First-principles data

We ran r2SCAN+rVV10 on an ultrathin sheet of GeBiSbTe4 (remark: doubtful) and found that its ionization energy is 5.35 eV.
We ran HSE03 on a free-standing 2D crystal of Sc$_2$SeTe$_2$ (bilayer, 180° twist, Te on top of Se) (remark: doubtful) and found that its ionization energy is 5.62 eV.